First-principles data

At the r²SCAN level, HfZr2Zn in P4/mmm shows a nearest neighbours (Zr–Zn) of 2.92 Å and a nearest neighbours (Hf–Zr) of 3.16 Å.
At the HSE level, Ag<sub>2</sub>Zn(CO<sub>3</sub>)<sub>2</sub> in C2/m, No. 12 shows a calculated least direct gap of 3.55 eV and a calculated band gap with spin-orbit coupling of 3.10 eV.
At the r²SCAN level, RbGaP<sub>4</sub>O<sub>12</sub> in C2/m, No. 12 shows a distance to the next valence band of 0.00 eV.
According to r²SCAN, Zr<sub>4</sub>C<sub>3</sub>Sb in P6<sub>3</sub>/mmc, No. 194 has a colour CIELAB (L*) of 74, a colour CIELAB (a*) of 2, a colour CIELAB (b*) of 6 and a colour CIELAB (C*) of 7.
At the r²SCAN level, Hf<sub>2</sub>NiP<sub>2</sub> in P6<sub>3</sub>/mmc, No. 194 shows a permittivity at 633 nm (ε1) of 4.3 and a permittivity at 633 nm (ε2) of 20.
At the r²SCAN level, Sr<sub>3</sub>Pd<sub>8</sub>Zn in R3m, No. 160 shows a field gradient Vzz (Zn) of -2.81 ×10²¹ V/m², a field gradient's asymmetry (Zn) of 0.00, a quadrupole coupling size (Zn) of 8.28 MHz and a highest NQR line (Zn) of 2.48 MHz.
At the r2SCAN+rVV10 level, Rb<sub>5</sub>As<sub>2</sub>Br<sub>2</sub> in Cmce, No. 64 shows a quadrupole coupling size (Br) of 11.0 MHz and a highest NQR line (Br) of 5.62 MHz.
According to r2SCAN+rVV10, Sr2NiRhGe2 in Ibam has a mean Bader basin volume (Sr) of 25.6 Å³, a mean Bader basin volume (Ni) of 14.3 Å³, a mean Bader basin volume (Rh) of 19.4 Å³ and a mean Bader basin volume (Ge) of 30.0 Å³.
According to r²SCAN, Mg<sub>2</sub>FeRh<sub>4</sub>Sn in P4/mmm, No. 123 (remark: metallic, and in good metals electrons carry most of the heat) has a bulk over shear modulus of 1.84, a longitudinal sound speed of 5.71 km/s, a transverse sound speed of 3.21 km/s, a mean sound speed of 3.57 km/s, a Debye temperature of 434 K and a minimum lattice thermal conductivity of 1.1 W/(m K).
According to r²SCAN, AgZn<sub>3</sub> in Cmcm, No. 63 has a states at the Fermi level of 0.21 per eV per atom.
At the r²SCAN level, ScZrCu<sub>2</sub> in Cmcm, No. 63 shows a field gradient Vzz (Sc) of 0.83 ×10²¹ V/m², a field gradient's asymmetry (Sc) of 0.08, a quadrupole coupling size (Sc) of 4.39 MHz, a highest NQR line (Sc) of 0.941 MHz, a field gradient Vzz (Zr) of -1.97 ×10²¹ V/m² and a field gradient's asymmetry (Zr) of 0.57.
According to r²SCAN, CaAgAl in Imma, No. 74 has a mean Bader basin volume (Ca) of 14.6 Å³, a mean Bader basin volume (Ag) of 27.4 Å³ and a mean Bader basin volume (Al) of 21.4 Å³.
At the HSE level, La<sub>3</sub>Sn<sub>2</sub>O in Pnma, No. 62 shows a calculated band gap with spin-orbit coupling of 0.00 eV.
According to r²SCAN, TaMnFeGe in F-43m, No. 216 has a gap slope with pressure of -4.1 meV/GPa, a calculated gap slope with log volume of 1.04 eV, a calculated least direct gap slope with log volume of -0.73 eV and a hydrostatic bulk modulus of 252 GPa.
According to HSE, Ba2NdCu2NbO8 in P4/mmm (remark: 4f levels left out) has a calculated band gap of 2.30 eV.
At the r²SCAN level, UNiGa in P-62m, No. 189 shows a mean interband ε2 from 800 to 2500 nm of 41.